Q: What does HSE06 give for an O atom (bonded to 2 Si at 1.58 to 1.60 Å with an angle of 134°; 0.3 Å into the amorphous Al2O3 from the SiO2/Al2O3 interface nearest the channel's upper face) in a stack of film of Al2O3 on SiO2-covered Si(001) (remark: one small model of the interface)?
A: The intrinsic-atomic-orbital (IAO) charge of O (ground state) is -0.90 e.

Task: estimate the HSE06 result for an O atom (bonded to 1 Si at 1.65 Å and 2 Al at 1.79 to 1.80 Å; 1.6 Å into the amorphous Al2O3 from the interface) in a stack of amorphous Al2O3 on amorphous SiO2 (remark: one small model of the interface).
Answer: intrinsic-atomic-orbital (IAO) charge of O (ground state) -0.89 e